Calculated properties

PET-MAD-S 1.6 (machine-learned potential) predicts that tetragonal ordered Cs₀.₅Rb₀.₅F₂ in I4₁/amd, No. 141 has a compression modulus of 17 GPa. PBEsol gives Fe2NiZnC in P4/mmm a compression modulus of 217 GPa. PET-OMat-S (machine-learned potential) predicts that EuLaPd2As2 in P-3m1 has a compression modulus of 78 GPa. PET-OMat-S (machine-learned potential) gives tetragonal ordered Hf₀.₅Ti₂.₅Sn₂ in P4/m, No. 83 a compression modulus of 103 GPa. r2SCAN gives tetragonal YGeTaO₆ in P4₂nm, No. 102 a compression modulus of 213 GPa. PET-OMat-S (machine-learned potential) predicts that orthorhombic Ca₄Ir₂RhPtN₄ in Fmmm, No. 69 has a compression modulus of 107 GPa. MACE-MPA-0 (machine-learned potential) gives monoclinic MnCo₂Fe₈ in C2/m, No. 12 a compression modulus of 196 GPa. PBEsol gives Sc5Ag4Cd in P4/mmm a compression modulus of 88 GPa. r2SCAN gives tetragonal AuPbSeF in P4/nmm, No. 129 a compression modulus of 71 GPa. PET-OMat-S (machine-learned potential) predicts that orthorhombic RuPt₂NiAl₄ in Cmmm, No. 65 has a compression modulus of 182 GPa. PET-OMat-S (machine-learned potential) predicts that rhombohedral InGa₆N₄As₃ in R3m, No. 160 has a compression modulus of 88 GPa. EAM (force field) gives monoclinic Co₃AgCu₄ in Cm, No. 8 a compression modulus of 130 GPa. WC predicts that trigonal PdAuSb₂ in P3̄m1, No. 164 (under 2 GPa pressure) has a compression modulus of 113 GPa. r2SCAN predicts that cubic HgIn₂O₄ in Fd3̄m, No. 227 has a compression modulus of 141 GPa. r2SCAN predicts that tetragonal CaIn₂Bi in P4/mmm, No. 123 has a compression modulus of 38 GPa. SevenNet-0 (machine-learned potential) predicts that hexagonal YCuPb in P6₃/mmc, No. 194 has a compression modulus of 66 GPa. MACE-MPA-0 (machine-learned potential) predicts that HfNi4Zn2Ge in P4/mmm (remark: doubtful: it relaxed to a cell whose proportions differ from the given one's by over 8%) has a compression modulus of 147 GPa. PBEsol predicts that rhombohedral ScCuTe₂ in R3̄m, No. 166 has a compression modulus of 68 GPa. PET-MAD-S 1.6+D3(BJ) (machine-learned potential) gives trigonal WMoAs₂Br₂ in P3m1, No. 156 a compression modulus of 52 GPa. r2SCAN gives hexagonal Mo₄CuGeC₂ in P6̄m2, No. 187 a compression modulus of 217 GPa. PET-OMat-S (machine-learned potential) gives Be2Zn2STe3 in R3m a compression modulus of 53 GPa. PET-OMat-S (machine-learned potential) gives cubic Sn₃ZnS₄ in Pm3̄m, No. 221 a compression modulus of 56 GPa. PET-OMat-S (machine-learned potential) predicts that tetragonal Co₅Al₄Sn in P4/mmm, No. 123 has a compression modulus of 162 GPa. HSE06 predicts that trigonal Ti₆CO₂ in P3̄1m, No. 162 has a compression modulus of 207 GPa.